## Nb5Ge4 (Pnma), (101) facet
r2SCAN results
WF: 4.23 eV

## Ag2MgGeO4 (Pc)
r2SCAN+rVV10 results
volume per atom: 13.6 Å3/atom

## columbite TiO2, (221) facet
r2SCAN results
specific surface energy: 1.18 J m⁻²
observed: TiO2 (rutile, P42/mnm): mean surface energy 2.2 J/m² (calorimetry)

## Sc4V2O9 (P-3c1)
a search for hops corrected in HSE06 (with a learned potential, which alone relaxed some or all structures) results
HSE06 migration barrier of interstitial H along the lowest-energy path: 0.734 eV

## Na3Sr3GaAs4 (P63mc)
r2SCAN results
heat of formation: -1.01 eV/atom

## La3NbO7 (Cmcm)
HSE06 results
calculated lowest direct bandgap: 4.60 eV
calculated band gap in the presence of spin-orbit coupling: 4.45 eV
crystallographic density D_x: 6.30 g/cm³
signed distance to the hull of all other phases (positive above): 6 meV/atom
observed: La3NbO7 (phase not stated): band gap 3.9 eV (powder)

## A15 Mo3Ge (Pm-3n), (310) surface
r2SCAN results
specific surface energy: 2.66 J m⁻²

## Cs2SnSe3 (C2/m)
r2SCAN+rVV10 results
crystallographic density D_x: 4.37 g/cm³
signed distance to the hull of all other phases (positive above): -29 meV/atom
cohesive energy E_c: 3.28 eV/atom

## MgO (Pm-3m)
r2SCAN+rVV10 results
magnetic moment per atom: 0.00 Bohr magnetons per atom

## YMg5Pd6 (Cmmm)
r2SCAN results
crystallographic density D_x: 7.00 g/cm³
signed distance to the hull of all other phases (positive above): 24 meV/atom
cohesive energy E_c: 3.83 eV/atom
D(E_F): 0.41 per eV per atom

## Gd3YO6 (Ia-3)
r2SCAN results
shear modulus: 60 GPa
Young's modulus: 158 GPa

## MgCdZn2S4 (I-42m)
r2SCAN+rVV10 results
crystallographic density D_x: 3.83 g/cm³
signed distance to the hull of all other phases (positive above): 32 meV/atom
cohesive energy E_c: 3.43 eV/atom

## TiMoS3 (P21/m)
r2SCAN results
E_form of the lowest-energy stoichiometric antisite pair: 0.58 eV

## CoSn15Te16 (P1)
r2SCAN+rVV10 results
crystallographic density D_x: 6.44 g/cm³
signed distance to the hull of all other phases (positive above): 38 meV/atom
cohesive energy E_c: 3.27 eV/atom
D(E_F): 0.12 per eV per atom

## CaZnPb (P6_3/mmc), (0001) facet
r2SCAN results
remark: perhaps lowered by a distortion
specific surface energy: 0.70 J m⁻²

## Nb2NiGe2 (C2/m)
r2SCAN results
volume per atom: 15.1 Å3/atom